reaction Ru(Me-amd)2(CO)2* → Ru(CH3NC(CH3)NCH2)(Me-amd)(CO)2* + H* on Ru(10-15) precovered with 5.9 CO per nm², 1.69 nm² cell, Me-amd: N,N'-dimethylacetamidinate by harmonic transition-state theory on rev-vdW-DF2 (remark: this method missed its lab check on clean surfaces' barriers; may be too fast, as any rise to the separated fragments isn't counted) => log10 of the forward rate constant in s⁻¹ (200 °C) 6.2, log10 of the forward rate constant in s⁻¹ (300 °C) 7.5, log10 of the forward rate constant in s⁻¹ (400 °C) 8.4
Si2H6* → 2 SiH3* step on Mo(110) bearing an adlayer of 1.7 (CH3)3CN/nm², 1.75 nm² cell by harmonic transition-state theory on rev-vdW-DF2 (remark: this method missed its lab check on clean surfaces' barriers; an adsorbed state may be short-lived; only a state on top of the layer, and a chemisorbed one may have been missed; it may split as it lands; the path may rise further; only an estimate, as no saddle converged; further bonds break past the saddle) => log10 of the forward rate constant in s⁻¹ (200 °C) 6.1, log10 of the forward rate constant in s⁻¹ (300 °C) 6.9, log10 of the forward rate constant in s⁻¹ (400 °C) 7.4
elementary step H2O* ⟶ OH* + H* on a Rh(211) surface precovered with hexafluoroacetylacetonate at 1.7 nm⁻², 1.78 nm² cell, hfac: hexafluoroacetylacetonate by harmonic transition-state theory on RPBE//rev-vdW-DF2 (remark: the layer rearranges into a lower form than its reference; the layer has a lower arrangement that the search missed; counts from the reactant's rearranged layer; the search may have missed a lower arrangement of the layer) => log10 of the forward rate constant in s⁻¹ (200 °C) 3.2, log10 of the forward rate constant in s⁻¹ (300 °C) 5.0, log10 of the forward rate constant in s⁻¹ (400 °C) 6.2
the reaction Ir(MeCp)(chd)* → Ir(cyclo[CH2CHCHCHCHCH])(MeCp)* + H* on Ir(211) precovered with 7.7 NH per nm², 1.82 nm² cell, chd: 1,3-cyclohexadiene by harmonic transition-state theory on r2SCAN+rVV10//rev-vdW-DF2 (remark: the same calculation in rev-vdW-DF2 missed its lab check on clean surfaces' barriers; an adsorbate's ring lies on the surface, and has nearly left its metal; the barrier may be far too high, as the path may not begin at the reactant's lowest pose; the barrier may be too low, as DFT didn't follow the whole path; DFT didn't follow the whole path; may be too fast, as any rise to the separated fragments isn't counted) => log10 of the forward rate constant in s⁻¹ (200 °C) -3.6, log10 of the forward rate constant in s⁻¹ (300 °C) -0.6, log10 of the forward rate constant in s⁻¹ (400 °C) 1.6